Simulation summary

According to RPBE on r2SCAN geometries, an Ti atom occupying an W site in amorphous W₄N (average over sites) (remark: not checked against measurements; a learned potential made the glass; sites were chosen for an easy hop of the host's atom) has an Eb(solute–V_W), neighbouring pair, positive for attraction of 0.17 eV.